Calculated properties

According to r2SCAN+rVV10 shifted to the HSE06 gap, Rb2PtCl6 (rubidium hexachloroplatinate) in Fm-3m, cubic has a threshold energy for direct absorption of 10 per micrometer of 4.06 eV, a linear absorption coefficient (direct transitions, 589 nm) of 0.00 per μm and an ideal solar cell efficiency η (thickness L = 0.5 μm, direct absorption) of 1.0 %. At the DFT (r2SCAN) level, MnNi4Ga in C2/m shows a magnetic moment of 0.00 μ_B/atom. According to DFT (r2SCAN), Zr2Fe3Ru in P63/mmc, hexagonal has a saturation magnetic polarisation Js of 0.78 T and a spin polarization ratio at the Fermi level of -16 %. According to DFT (r2SCAN), γ′-Fe3NiN has an abs. cross section per particle volume (small sphere in water, 400–700 nm) of 14 μm²/μm³ and an abs. cross section per particle volume (small sphere in water, 700–1350 nm) of 6.2 μm²/μm³. According to r2SCAN shifted to the HSE06 gap, AuPuO5 in P-1 has a refractive index at 589 nm in a direction 37° from the a axis of 3.26, a refractive index (589 nm, 20° from c) of 3.75 and a refractive index for 589 nm light polarised at an angle of 20° to the b-axis of 3.88. At the DFT (r2SCAN) level, HfZrV2As2 in I4mm, tetragonal shows a formation energy per atom of -0.93 eV/atom. At the DFT (r2SCAN) level, full-Heusler Co2ZrSn shows a cobalt 3d occupation number per atom of 7.9, a band center ε_3d − EF of occupied Co states of -1.89 eV, a zirconium 4d occupation number per atom of 3.3, a band center ε_4d − EF of occupied Zr states of -2.59 eV, a tin 5s occupation number per atom of 1.3 and a band center ε_5s − EF of occupied Sn states of -8.63 eV. According to r2SCAN+rVV10, ScZr2Te4 in C2/m has a single-crystal elastic constant C46 of 8.1 GPa. At the DFT (r2SCAN) level, LaIr6Ge3Si in P-6m2 shows a formation energy per atom of -0.67 eV/atom. At the DFT (r2SCAN) level, Li3CuHf2Se6 in C2/m shows a CBM effective mass of 0.66 mₑ. According to DFT (r2SCAN), Sc3Zr3MnTe2 in P-62m has a size of the spin moment per manganese atom with spin-orbit interaction included of 2.90 μ_B and a total spin moment (SOC included) of 3.08 μB per formula unit. According to r2SCAN shifted to the HSE06 gap, CaSnN2 in R-3m has a refractive index at 589 nm (E ⊥ c) of 2.64 and a refractive index at 589 nm for light polarized along c of 2.52.